[rev-vdW-DF2] Pt(CH3)2(CO)2 adsorbed on Si-terminated PtSi(011) (axes b < a < c) precovered with 3.8 CH3 per nm², 1.58 nm² surface supercell: q_Bader(ads) = -1.00 e, adsorbate-induced work function change = 0.28 eV, upper end of the adsorbate's harmonic vibrational spectrum = 3054 1/cm
[DD-r2SCAN] beta-gallium sesquioxide, vacancy on the oxygen sublattice complexed with a nitrogen atom occupying an oxygen lattice site, first O site 3-coordinate by Ga, mean 1.91 Å, second O site 4-coordinate by Ga, mean 2.01 Å, spin-only moments 0 μB (charge +1) and 1 μB (charge 0), charge +1 in a higher-lying local minimum (remark: one charge is never the lowest (negative U); one vibration describes it poorly; from an extrapolated curve; such barriers missed their lab check, and real ones can be far lower): classical barrier to electron trapping by the defect in charge state +1, from configuration-coordinate curves = 0.18 eV, electron capture barrier from Marcus theory (initial charge state +1) = 0.08 eV
[LAK with a full core hole on r2SCAN geometries] amorphous In-Ga-Zn-O (In:Ga:Zn = 2:1:2), O atom (neighbours Zn at 1.91 Å (which has 4 O), Ga at 1.94 Å (5 O), Ga at 1.97 Å (5 O), Zn at 2.25 Å (5 O)), non-defective cell, melt-quench realization 6, spectrum broadened by 1 eV, photon energies calibrated using the experimental ZnO peak (remark: not checked against measurements; a learned potential made the glass): O K-edge XAS peak cross-section (1st of 3 peaks) = 1.14 Mb, O K-edge XAS intensity at the top of peak 2 of 3 (as a cross section) = 0.85 Mb, maximum cross-section of the 3rd of 3 peaks in the O K-edge absorption spectrum = 0.34 Mb
[LAK on r2SCAN geometries] 4H-SiC:Be (P63mc, [Be] = 3.0×10²¹ cm⁻³, 6.25% of C sites), neutral dopant in a periodic supercell, quasi-cubic site with 4 Si neighbors, undoped r2SCAN lattice parameters, 3m site symmetry, without SOC (remark: not checked against measurements; another form is close in energy, and other methods may prefer it; the valence band edge is ill-defined): calculated mean energy of the majority-spin Be p level in the gap relative to the VBM = 0.74 eV, calculated lowest energy of the majority-spin Be p-like state in the forbidden gap, measured from the valence-band maximum = 0.18 eV, calculated top of the spin-majority Be p states within the gap relative to the valence band maximum = 1.08 eV, electron occupancy of the spin-up (majority) Be p level in the gap = 97 %, localisation on Be of the majority-spin Be p defect level in the gap = 29 %
[RPBE ΔSCF on r2SCAN+rVV10 geometries] bare cubic TaN(100), distorted, N atom (bonded to N, and to 2 Ta of the surface) of intact adsorbed N2, coverage 0.65 per nm² (remark: its lab check passed, but had no case like this; the thin slab distorts; the surface is metastable, as it has a lower form; the slab is probably too thin, so it may be 0.4 eV off): N 1s core-level binding energy relative to E_F (calibrated against one experimental peak) = 398.74 eV, N 1s CLS relative to the substrate component = 0.29 eV
[DFT-LDA] bilayer of H-WSeTe (Se-W-Te from the bottom) on H-WSeTe (Te-W-Se from the bottom) sliding from AbA BcB to AbA CaC stacking, sites labeled bottom to top, uppercase for anions and lowercase for cations (remark: not checked against measurements): 2D elastic stiffness constant C11 of the monolayer = 117.4 N/m, 2D elastic stiffness constant C12 of the monolayer = 18.4 N/m
[rev-vdW-DF2] SiH2I2 adsorbed on Si-terminated NiSi2(111) precovered with 15.6 Si per nm², 1.15 nm² cell: I–Si bond length in the adsorbate = 2.46 Å, Si–H bond length in the adsorbate = 1.49 Å
[HSE06 hybrid DFT] 4H-carborundum, vanadium atom occupying a silicon lattice site complexed with a boron atom occupying a silicon lattice site, 4H polytype, charge -1, spin 1/2, on the hexagonal site of Si and the quasi-cubic site of Si, about C1 symmetry, nucleus: C with 1 B at 1.73 Å, 2 Si at 1.87 to 1.88 Å and 1 V at 1.95 Å, 1.95 Å from the atom with the most spin: ¹³C hyperfine tensor eigenvalue with the smallest absolute value = -16.3 MHz, principal ¹³C hyperfine coupling constant of intermediate magnitude = -20.6 MHz, ¹³C hyperfine tensor eigenvalue with the largest absolute value = -23.2 MHz, core-polarization correction to the ¹³C Fermi-contact hyperfine coupling = 4.96 MHz